{"compound": "cassiterite (SnO2)", "method": "GGA-PBEsol", "remark": "the highest of several in any direction", "LO phonon at Γ [cm⁻¹]": 710}